DFT results

Pd6Ag3Ge in P21/m by DFT-r2SCAN -> total magnetic moment per atom 0.0 μ_B/atom
tetragonal Cs3Zn2F7 in I4/mmm by DFT-r2SCAN -> total magnetic moment per atom 0.0 μ_B/atom
Ca7Ag16BSe16 in Cm by HSEsol -> total magnetic moment per atom 0.0 μ_B/atom
rhombohedral BiSb3Te6 in R3m by r2SCAN+rVV10 -> total magnetic moment per atom 0.0 μ_B/atom
orthorhombic YMoO3 in Pnma by r2SCANh -> total magnetic moment per atom 0.0 μ_B/atom
tetragonal Hf4ZrNbSi4 in P4/m by DFT-r2SCAN -> total magnetic moment per atom 0.0 μ_B/atom
monoclinic FeZr24W7N48 in Cm by DFT-r2SCAN (remark: the magnetic order is undecided) -> total magnetic moment per atom 0.0 μ_B/atom
tetragonal Na3Mo2N5 in I41 by DFT-r2SCAN -> total magnetic moment per atom 0.0 μ_B/atom
tetragonal Ga2SiS in P-4m2 by r2SCAN+rVV10 -> total magnetic moment per atom 0.0 μ_B/atom
tetragonal Hf2Zn in I4/mmm by DFT-r2SCAN -> total magnetic moment per atom 0.0 μ_B/atom
orthorhombic Y2B3C2 in Cmmm by DFT-r2SCAN -> total magnetic moment per atom 0.0 μ_B/atom
B32 LiZn by DFT-r2SCAN -> total magnetic moment per atom 0.0 μ_B/atom
tetragonal CuHg2InSe4 in I-42m by DFT-HSE06 -> total magnetic moment per atom 0.0 μ_B/atom
tetragonal MoBe3Cd4Sn8P16 in I-4 by DFT-r2SCAN -> total magnetic moment per atom 0.0 μ_B/atom
cubic PbMg7Sc16O32 in P-43m by r2SCAN0 -> total magnetic moment per atom 0.0 μ_B/atom
cubic Cu15Ge4 in I-43d by DFT-r2SCAN -> total magnetic moment per atom 0.0 μ_B/atom